Calculated properties

PBEsol on HSE06 geometries gives fluorine in an interstitial position complexed with a single vacancy in α-Ge (at the measured lattice, charge -2, spin 1/2, about C1 symmetry, nucleus: Ge with 4 Ge at 2.46 to 2.49 Å, 4.26 Å from the atom with the most spin) (remark: probably depends on the cell's size; sensitive to the k-mesh; the isotropic part lacks core polarization) an a_iso(⁷³Ge) of -9.29 MHz and a ⁷³Ge axial hyperfine parameter b (defined by A∥ = a + 2b) of -1.65 MHz. PBEsol on HSE06 geometries gives iron in an interstitial position in zinc-blende SiGe (an ordered alloy, charge 0, spin 1, about Td symmetry, nucleus: Ge with 4 Si at 2.39 to 2.42 Å and 1 Fe at 2.80 Å, 2.8 Å from the atom with the most spin, mean of 6 alike) (remark: the isotropic part lacks core polarization) an a_iso(⁷³Ge) of -5.17 MHz and a ⁷³Ge axial hyperfine parameter b (defined by A∥ = a + 2b) of 0.29 MHz.